First-principles data

According to LAK, GeO₈Pb₅ (space group P1̄, triclinic) (remark: doubtful) has a hole effective mass (harmonic mean over directions) of 1.738 m_e.

According to HSE06, Al₆Ba₄O₁₂Te (space group I4̄3m, cubic) has a density of 3.873 g/cc, a mean nearest-neighbour (NN) spacing of 1.997 Å, a unit-cell parameter a of 9.597 Å and an average Ba-site bond length (3 nearest neighbors) of 2.729 Å.

According to HSE06+D3(BJ), HfS₆TiZr (space group Cm, monoclinic) has a calculated direct gap Eg,dir of 1.342 eV.

According to SevenNet-l3i5 (machine-learned potential), S₆Se₂Sn₃V (space group C2, monoclinic) has an enthalpy of formation of -0.44 eV per atom.

At the MACE-MPA-0 (machine-learned potential) level, Sr2LuIn3O8 (space group R-3m) shows a bulk modulus B of 114 GPa.

At the PBEsol level, Ba₃HfMn₂O₉ (space group P3̄m1, trigonal) (+1.5% shear strain between [0001] and [11-20]) (remark: doubtful) shows a hole effective mass (harmonic mean over directions) of 2.328 m_e.

At the HSE06 level, Ce2Ir3PdSi4 (space group P-4m2) (at 10 GPa) shows a calculated band-gap energy of 0.00 eV.

At the PBEsol level, Nd2Ni4AlSi3 (space group P-4m2) shows an enthalpy of formation of -0.78 eV per atom.

According to optB86b-vdW, BaNi₂Rh₃ (space group P6/mmm, hexagonal) has a N(E) within ~0.2 eV of EF of 1.220 states/eV per atom.

According to LDA, Se₇Si₂Y₂ (space group C2/m, monoclinic) (remark: doubtful: the gap is so narrow that the bands may be inverted) has a hole effective mass (harmonic mean over directions) of 0.378 m_e.

According to PBEsol, Cu₂Pt₃ (space group R3̄m, rhombohedral) has an enthalpy of formation of -0.12 eV per atom.

According to r2SCAN0, Cs₃H₃MoO₃ (space group R3, rhombohedral) (+2% uniaxial strain along [1-100]) (remark: doubtful: the cells may differ in a second way, such as a distortion that only some of them made, so their differences needn't come from the stated change) has a calculated direct gap Eg,dir of 5.113 eV.

At the LDA+SOC level, krypton (Kr) (space group Fm3̄m, cubic) (at 4 GPa) shows a conduction-band effective mass of 0.36 m_e. Experimentally, Kr (solid, Fm-3m) at ambient pressure has an electron mass of 0.5 m_e (from Wannier series of methyl iodide impurity, impurity absorption spectra).

According to HSE06, CsRbS₄Sc₂ (space group P6̄m2, hexagonal) has a calculated direct gap Eg,dir of 3.638 eV.

According to PBEsol, Ca2ScIn9 (space group I4/mmm) has a N(E) within ~0.4 eV of EF of 0.482 states/eV per atom.

According to MS-B86bl, Au₂Cd₃Sc₂ (space group R3̄m, rhombohedral) (-3.6% biaxial strain in the (0001) plane, other dimensions held) has a N(E) within ~0.2 eV of EF of 0.373 states/eV per atom.

At the PBEsol level, Ga₃TiZr₂ (space group P4/mmm, tetragonal) shows a lowest optical phonon frequency at Γ (imaginary shown as negative) of 82.49 cm-1.

At the r²SCAN level, CaO₄SrTi (space group Cmcm, orthorhombic) (on the lattice of SrCaGeO4) (remark: doubtful) shows a conduction-band effective mass of 0.60 m_e.

According to HSE06, Pb7SnS8 (space group Fm-3m) has a mean atomic volume of 26.3 Å^3/atom.

At the MACE-MPA-0 (machine-learned potential) level, Ca₂Ge₃LiPt₄ (space group P4̄m2, tetragonal) shows a Voigt–Reuss–Hill shear modulus of 18.87 GPa, a Young's modulus E in the Hill approximation of 52.89 GPa, a C11 of 113.7 GPa, a C12 of 58.68 GPa, a C13 of 91.26 GPa and a C33 of 129.6 GPa.

At the HSE06 level, MnPtCoAl (space group F-43m) shows a mean atomic volume of 13.6 Å^3/atom.

At the PBEsol level, MgIn2HfO6 (space group R-3) (on the lattice of MgLa2HfO6) shows a Voigt–Reuss–Hill shear modulus of 55.72 GPa, a Young's modulus E in the Hill approximation of 140.5 GPa, a C11 of 204.1 GPa, a C12 of 85.83 GPa and a C13 of 43.65 GPa.

At the WC level, alpha-tungsten trioxide (space group P4/ncc, tetragonal) (-1.5% uniaxial strain along [001]) (remark: doubtful: the cell's symmetry or starting geometry may have kept it from a lower structure) shows a hole effective mass (harmonic mean over directions) of 1.535 m_e.

According to AM05, D019 Fe₃Ga (space group P6₃/mmc, hexagonal) (-1.5% biaxial strain in the (0001) plane) has a N(E) within ~0.2 eV of EF of 0.727 states/eV per atom, a spin polarisation in the vicinity of the Fermi level of 5.57 % and a maximum local spin moment of 2.149 μ_B. When unstrained Fe3Ga (Fm-3m) is measured, the ordered moment is 1.5 μB (for Fe, 298 K, site A).